DFT results

Task: estimate the GGA-PBEsol result for the (10-10) surface plane of Hg2NbF6 [P-31m, No. 162] (4.3 Å film).
Answer: work function 6.1 eV